Computed values

formula  space group  functional  total magnetic moment per atom [Bohr magnetons per atom]
WSr3O4F4  No. 121  DFT-r2SCAN  0.0
LiSr2CuSb2  P-6m2  r2SCAN+rVV10  0.0
MoScC2  No. 176  DFT-r2SCAN  0.0
Hg2As2O7  No. 15  DFT-r2SCAN  0.0
Mg2TiB6  P6/mmm  DFT-r2SCAN  0.0
Ti2RbF9  No. 15  DFT-r2SCAN  0.0
Sc3CS2  P-3m1  DFT-r2SCAN  0.0
KGe2As2  No. 166  r2SCAN+rVV10  0.0